reaction cyclo[CH2CH2CH2CHCH2CH2CHCH]* → cod* + H* on Al/Ir-terminated IrAl(110), cod: 1,5-cyclooctadiene
functional: harmonic transition-state theory on rev-vdW-DF2
remark: this method missed its lab check on barriers; the barrier may be too low, as DFT didn't follow the whole path
log10 of the forward rate constant in s⁻¹ (200 °C): 7.1
log10 of the forward rate constant in s⁻¹ (300 °C): 8.2
log10 of the forward rate constant in s⁻¹ (400 °C): 8.9
log10 of the backward rate constant in s⁻¹ (300 °C, per site at unit coverages): 1.5

the reaction NbCp2* → Nb(cyclo[CCHCHCHCH])(Cp)* + H* on Si-terminated NbSi2(10-12)
functional: harmonic transition-state theory on rev-vdW-DF2
remark: this method missed its lab check on barriers
log10 of the forward rate constant in s⁻¹ (200 °C): 11.6
log10 of the forward rate constant in s⁻¹ (300 °C): 11.9
log10 of the forward rate constant in s⁻¹ (400 °C): 12.2
log10 of the backward rate constant in s⁻¹ (300 °C, per site at unit coverages): 4.2

surface reaction Al(C<sub>2</sub>H<sub>5</sub>)<sub>3</sub>* + TiF<sub>4</sub>* → Al(C<sub>2</sub>H<sub>5</sub>)<sub>3</sub>F* + TiF<sub>3</sub>* on the Al-terminated γ-TiAl(110) surface
functional: harmonic transition-state theory on optB88-vdW//rev-vdW-DF2
remark: the same calculation in rev-vdW-DF2 missed its lab check on barriers; only an estimate, as no saddle converged
log10 of the forward rate constant in s⁻¹ (200 °C, per site at unit coverages): 5.5
log10 of the forward rate constant in s⁻¹ (300 °C, per site at unit coverages): 6.8
log10 of the forward rate constant in s⁻¹ (400 °C, per site at unit coverages): 7.8

reaction IrO(EtCp)* → Ir(EtCp)* + O* on Ir(111)
functional: harmonic transition-state theory on RPBE//rev-vdW-DF2
log10 of the forward rate constant in s⁻¹ (200 °C): 12.9
log10 of the forward rate constant in s⁻¹ (300 °C): 13.1
log10 of the forward rate constant in s⁻¹ (400 °C): 13.1
log10 of the backward rate constant in s⁻¹ (300 °C, per site at unit coverages): 6.0

AlF* + * → Al* + F* on Rh(111), with * a surface site
functional: harmonic transition-state theory on optB88-vdW//rev-vdW-DF2
remark: the same calculation in rev-vdW-DF2 missed its lab check on barriers
log10 of the forward rate constant in s⁻¹ (200 °C): -11.1
log10 of the forward rate constant in s⁻¹ (300 °C): -7.0
log10 of the forward rate constant in s⁻¹ (400 °C): -4.0
log10 of the backward rate constant in s⁻¹ (300 °C, per site at unit coverages): 12.0
log10 of the reaction probability per collision from the gas (300 °C): 0.0

the reaction CH3CH2OH* → CH3CHOH* + H* on W(110)
functional: harmonic transition-state theory on RPBE//rev-vdW-DF2
log10 of the forward rate constant in s⁻¹ (200 °C): 4.5
log10 of the forward rate constant in s⁻¹ (300 °C): 5.9
log10 of the forward rate constant in s⁻¹ (400 °C): 6.8
log10 of the backward rate constant in s⁻¹ (300 °C, per site at unit coverages): 3.6
log10 of the reaction probability per collision from the gas (300 °C): -8.6

elementary step SiCl<sub>3</sub>I* + * → SiCl<sub>3</sub>* + I* on NiSi<sub>2</sub>(111) with Si termination
functional: harmonic transition-state theory on rev-vdW-DF2
remark: this method missed its lab check on barriers
log10 of the forward rate constant in s⁻¹ (200 °C): 8.0
log10 of the forward rate constant in s⁻¹ (300 °C): 8.8
log10 of the forward rate constant in s⁻¹ (400 °C): 9.3
log10 of the backward rate constant in s⁻¹ (300 °C, per site at unit coverages): -1.9
log10 of the reaction probability per collision from the gas (300 °C): -4.0

the reaction H2O* + Cl* → HCl* + OH* on Si-terminated tetragonal MoSi2(112)
functional: harmonic transition-state theory on optB88-vdW//rev-vdW-DF2
remark: the same calculation in rev-vdW-DF2 missed its lab check on barriers; a lower minimum lies just before the saddle
log10 of the forward rate constant in s⁻¹ (200 °C, per site at unit coverages): 10.5
log10 of the forward rate constant in s⁻¹ (300 °C, per site at unit coverages): 10.7
log10 of the forward rate constant in s⁻¹ (400 °C, per site at unit coverages): 10.8